First-principles data

Crystal & Space group & System & Method & Remark & Result \\
\hline
Ag2CO3 (silver carbonate) & C2/m & under an applied pressure of 2.5 GPa & DFT (r2SCAN) & - & longest O–X distance (X = first-shell neighbor) 1.294 Å; volumetric change -4.799 % \\
SrMnSbF & P4/nmm & (001)-plane biaxial strain: +1.5% & DFT (r2SCAN) & - & magnetic moment per atom 0.00 μB per atom \\
Pd-Fe-Pt-Ni compound PdFePt2Ni4 & Pmmm & - & PET-OMat-S (machine-learned potential) & without LO-TO splitting & highest-frequency Γ mode without LO–TO splitting 247 cm^-1 \\
Ir-Au compound IrAu & Pm-3m & - & rSCAN & - & heat of formation 0.67 eV atom⁻¹ \\
niobium tungsten molybdenum selenide NbW2MoSe8 & P3m1 & (0001)-plane biaxial strain: -3.6% & PBE+D3(BJ) & - & computed energy gap 0.00 eV \\
ordered In0.5Ga0.5AlO3 & R3 & - & PBE+D3(BJ) & - & computed energy gap 2.89 eV \\
lanthanum indium carbide La3InC & Pm-3m & - & DFT (PBE) & - & bulk modulus B_0 56 GPa \\
ordered GaTe0.5S0.5 & P-6m2 & (0001)-plane biaxial strain: -1.5% & hybrid DFT (HSE06) & - & computed energy gap 0.70 eV \\
Mn6AlSnC2 & P4/mmm & - & rSCAN & doubtful: it includes the strain energy of another functional's geometry & heat of formation -0.02 eV atom⁻¹ \\
Ta-Co-Rh-Cu compound Ta4Co6RhCu & Cm & under biaxial strain of -2.4% in the (100) plane, other dimensions fixed & DFT (PBEsol) & - & magnetic moment per atom 0.16 μB per atom \\
α-quartz silica & - & - & rSCAN & doubtful: it includes the strain energy of another functional's geometry & energy relative to the P41212 phase -7.64 meV atom⁻¹ \\
K3ClI2 & P-3m1 & (11-20)-plane biaxial strain: -1.2% & DFT (r2SCAN) & - & low-frequency dielectric constant 5.0 \\
tantalum vanadium sulfide TaVS5 & P2/m & - & PET-MAD-S 1.6 (machine-learned potential) & - & wavenumber of the lowest-lying optical phonon at the Brillouin zone centre (negative if imaginary) -80.11 cm^-1 \\
TlInS2-III & P63/mmc & +2% biaxial strain in the (11-20) plane, other dimensions held & MACE-MPA-0 (machine-learned potential) & without LO-TO splitting & highest-frequency Γ mode without LO–TO splitting 267 cm^-1 \\
ordered MgS0.5Se0.5 & P-4m2 & (001)-plane biaxial strain: +1.2% & DFT (PBE) & - & low-frequency dielectric constant 7.1 \\
GeSi5 & P-3m1 & - & DFT (PBEsol) & - & a-axis length 3.850 Å; c lattice constant 19.09 Å; density 2.888 g/cm³; mean nearest-neighbour (NN) spacing 2.361 Å \\
MoSSe & - & atomically thin sheet & r2SCAN+rVV10 & - & WF 4.91 eV \\
Si2GeO6 & C222 & +2.25% biaxial strain in the (001) plane, other dimensions held & HSE06@PBE & - & computed lowest direct bandgap 6.369 eV \\
Fe-Pd-Ag compound FePd6Ag & P4/mmm & - & PET-OMat-S (machine-learned potential) & - & wavenumber of the lowest-lying optical phonon at the Brillouin zone centre (negative if imaginary) 97.83 cm^-1 \\
KZnCO3F & P-6m2 & - & HSE06@PBE & - & computed lowest direct bandgap 3.169 eV \\
ordered Zr0.5Ti0.5N & P4/mmm & uniaxially strained by -0.5% along [001] & PET-OMat-S (machine-learned potential) & without LO-TO splitting & highest-frequency Γ mode without LO–TO splitting 543 cm^-1 \\
ordered Hf0.75Ti0.25N & Cmmm & (100)-plane biaxial strain: +1% & DFT (LDA) & - & computed energy gap 0.00 eV \\
indium aluminum selenide InAlSe3 & Cm & - & SCAN & - & heat of formation -0.73 eV atom⁻¹ \\
ordered Mo0.5W0.5N & P-6 & - & DFT (PBE) & - & average DOS within approximately ±0.4 eV of the Fermi level 0.819 states/eV per atom \\